Calculated properties

Calculations on CdHg3S4 (P-43m, cubic) with DFT-PBE yield a ΔE_mix vs. F-43m HgS and F-43m CdS of -2.142 meV/atom.